Sr2Pt2Al3GaSi2 in C2
functional: r2SCAN
mean Al–neighbor distance (8 nearest neighbors): 2.797 Å
mean Ga–neighbor distance (8 nearest neighbors): 2.804 Å

Ag6Cu3Al5Sn in Fmm2
functional: rVV10
mean Al–neighbor distance (8 nearest neighbors): 2.890 Å

Cu3Al2InSe6 in C2
functional: rVV10
mean Al–neighbor distance (8 nearest neighbors): 2.657 Å
mean In–neighbor distance (8 nearest neighbors): 2.784 Å